First-principles data

| crystal | system | theory | remark | interlayer gap d between layers 1 and 2 from the bottom, measured between facing atomic planes [Å] | interlayer gap d between layers 2 and 3 from the bottom, measured between facing atomic planes [Å] | interlayer gap d between layers 3 and 4 from the bottom, measured between facing atomic planes [Å] | interlayer gap d between layers 4 and 5 from the bottom, measured between facing atomic planes [Å] | interlayer gap d between layers 5 and 6 from the bottom, measured between facing atomic planes [Å] |
|---|---|---|---|---|---|---|---|---|
| 6L WSe₂ (AbA/BcB/CaC/AbA/BcB/AbA) | stacking notation starts at the bottom, capitals mark anions | optB86b-vdW | not checked against measurements; sensitive to the choice of valence shells | 3.197 | 3.198 | 3.199 | 3.198 | 3.197 |